First-principles data

| Compound | Symmetry | Method | Magnetization M [μB per atom] |
|---|---|---|---|
| Ac₂Ge₂Te | #166 | r2SCAN+D4 | 0.0 |
| Ca₅TaN₅ | #57 | r²SCAN | 0.0 |
| rock-salt protactinium carbide | - | r²SCAN | 0.0 |
| Ga₅As₃Te₂Se | #25 | r2SCAN+rVV10 | 0.0 |
| Ta₆W₅Ru | #71 | r2SCAN+rVV10 | 0.0 |
| Cu₂Nb₂O₇ | #15 | r2SCAN+U | 0.0 |
| Ni₃Ge₂ | #62 | r²SCAN | 0.0 |
| Li4FeSbTe2O12 | P1 | r²SCAN | 0.0 |